Simulation summary

Mn3Si (Pm-3n), at 8 GPa by DFT (r2SCAN) => magnetic moment 1.17 μ_B/atom
Rb2MnI6 (Fm-3m) by DFT (r2SCAN) => magnetic moment 0.34 μ_B/atom
Nb2Mo3Se10 (Cm), -3.6% biaxial strain in the (001) plane, other dimensions held by rVV10 => density of states N(E) averaged over approximately EF ± 0.4 eV 0.338 states/eV per atom, strain energy Es 24.98 meV/atom, average in-plane stress (σxx + σyy)/2 (tensile > 0) -5.740 GPa
Al4B2N4AsP (Cm), on the lattice of Ga4B2N4AsP by hybrid DFT (HSE06) => CBM effective mass 0.32 mₑ
SrCdTi2N4 (P4mm) by hybrid DFT (HSE06) => computed band-gap energy 1.27 eV
CoAg6Al (P4/mmm) by EAM (force field) (remark: not the ground state) => B0 112 GPa
CaPt2GaPb (P4/nmm), -2.4% biaxial strain in the (001) plane by DFT (r2SCAN) => density of states N(E) averaged over approximately EF ± 0.2 eV 0.437 states/eV per atom, average in-plane stress (σxx + σyy)/2 (tensile > 0) -1.967 GPa
LaNiSn2 (Cmcm), +1.6% biaxial strain in the (001) plane, other dimensions held by DFT (r2SCAN) => mean nearest-neighbor separation 2.765 Å, shortest Ni–neighbor distance in the first coordination shell 2.512 Å, longest center-to-vertex distance in the Ni coordination polyhedron 2.621 Å
TaNiGa (Cmcm) by SevenNet-l3i5 (machine-learned potential) => ΘD (elastic) 222.5 K
Ag2POF5 (Imm2), on the lattice of Ag2AsOF5 by AM05 (remark: doubtful) => reciprocal of the direction-averaged inverse hole effective mass 8.751 mₑ
V2Pd3 (I4/mmm) by DFT (PBEsol) => density of states N(E) averaged over approximately EF ± 0.2 eV 0.993 states/eV per atom
ordered Bi4Se0.5S2.5 (C2/m) by vdW-DF-C09 => density of states N(E) averaged over approximately EF ± 0.4 eV 0.201 states/eV per atom